Calculated properties

| crystal | symmetry | system | functional | remark | result |
|---|---|---|---|---|---|
| La3SnS6 | Cm | - | r2SCAN+rVV10 | - | mean atomic volume 26.6 A^3/atom |
| Mo2B3 | P63/mmc | - | anisotropic Eliashberg theory in r2SCAN | - | T_c (anisotropic Eliashberg, r2SCAN, any SOC correction included) 10.0 K |
| Zn2MgSb2 | P-3m1 | - | r²SCAN | - | ratio of the second-largest to the largest principal plasma energy 1; solar absorptivity of a planar surface 54 %; daylight transmittance at a film thickness of 10 nm 18 %; plasmonic FOM (−Re ε/Im ε) at 633 nm 0.00; reflectance at 633 nm 48 %; polarised reflectance contrast ΔR at 633 nm 3 points |
| Ho3NTe3 | Pnma | - | HSE | 4f levels left out | calculated bandgap energy 0.94 eV |
| BiSbSeBr | R-3m | - | r2SCAN+rVV10 | - | formation energy -0.46 eV/atom |
| Th2CN | R-3m | - | r2SCAN, for the best-conducting or the mean polarisation | - | ħω_p of the lowest plasmon (most conductive polarisation or polarisation average) 1.44 eV |
| Hg2BeTe3 | Cc | (101) surface | r²SCAN | - | surface energy γ 0.21 J m-2 |
| (210)-oriented C15 W2Hf surface | Fd-3m | - | r²SCAN | - | surface energy γ 3.42 J m-2 |
| lithium hexahydridoplatinate(IV) | Fm-3m | - | HSE | - | calculated smallest direct gap 5.63 eV |
| Ti2Sc2O7 | C2/m | - | G₀W₀@r2SCAN, with spin-orbit coupling where it matters, averaged at 300 K, over all directions | - | average electron effective mass m_e* from G0W0 4.107 m_0 |
| MgBaO2 | P3121 | - | r²SCAN | - | static relative permittivity 12.2 |
| NbSe5 | Cmcm | - | r²SCAN | - | energy width of the hyperbolic regime 0.06 eV; C* value in CIELAB colour space 8; CIELAB L* 67; color coordinate a* 1; b* component in CIE L*a*b* color space 8; minimum plasma frequency over polarization directions 0.78 eV |